Simulation summary

crystal, symmetry, system, method, remark, result
Ge₂PbSi (112̄0), "P3m1, #156", 8.3 Å thick layer, PBE, doubtful: it includes the strain energy of another functional's geometry, surface energy σ 0.46 J/m^2
C₂HfNb (110), "P4/mmm, #123", 9.1 Å thick layer, PBE, -, electron work function 3.50 eV
HfTiSi4, Amm2, "neutral Ti-on-Si antisite (site 3 of 4), 30-atom cell", AM05, -, density of states within about 0.4 eV of the Fermi energy 0.380 states/eV per atom
As₂B₃Sb, "P3m1, #156", "neutral arsenic vacancy (site 1 of 2), 24-atom host supercell, chemical potentials taken from the elemental phases", PBE, doubtful: it includes the strain energy of another functional's geometry, formation enthalpy 4.20 eV